With DFT-PBEsol, we obtain for a germanium-on-silicon substitution (Ge_{Si}) in Si1 Ti1 in Pnma, no. 62 (remark: not checked against measurements) a formation energy above that of the most favorable Ge site, at the Ti-rich extreme where the formation energy of a native defect falls to zero of 0.00 eV, a formation energy above that of the most favorable Ge site, at the Si-rich extreme where the formation energy of a native defect falls to zero of 0.16 eV and a formation energy above that of the most favorable Ge site, for chemical potentials at the middle of their allowed range of 0.00 eV.